Computed values

According to r²SCAN, Zn at the Mo/TiN coincidence phase boundary, (110) plane of Mo against the N-terminated (111) plane of TiN (most open Mo site, solute density 1/0.98 nm⁻², coincidence cell 14:13, twist 0.8°, ε(TiN) = 0.2%, -2.7%) (remark: not checked against measurements; an idealized interface, with no sites tried inside the TiN) has a ΔE$_{seg}$ (bulk Mo substitutional reference, negative = exothermic segregation) of -0.19 eV.
At the r2SCAN+rVV10 level, Ca on the Al site (Ca$_{\mathrm{Al}}$) in In$_{3}$AlAs$_{4}$ (space group #215) (ordered phase of the alloy) shows a Q$_{Bader}$(Ca), q = -1 of 1.42 e.
According to r2SCAN with a full core hole, an O atom (neighbours Zn at 1.93 Å (which has 4 O), Zn at 1.93 Å (4 O), Zn at 1.94 Å (4 O), In at 2.22 Å (6 O)) in non-crystalline In-Zn oxide of metal composition In:Zn = 1:2 (quenched sample no. 3, free of defects, convolved with a 1 eV broadening function, energies calibrated on the observed peak of ZnO) (remark: such values missed their lab check; a learned potential made the glass) has a X-ray absorption peak energy E$_{p}$ (O K edge, 5th of 5 peaks) of 544.0 eV.
At the PBEsol on HSE06 geometries level, Ir on Zr's site in monoclinic ZrO2 (space group P21/c) (charge +1, spin 1, about C1 symmetry, nucleus: Zr with 7 O at 2.04 to 2.27 Å, 3.21 Å from the atom with the most spin) (remark: hardly checked against measurements for such a metal; the ground state is unsure; the isotropic part lacks core polarization) shows a b(⁹¹Zr) (axial hf coupling, A∥ = a + 2b) of -1.71 MHz.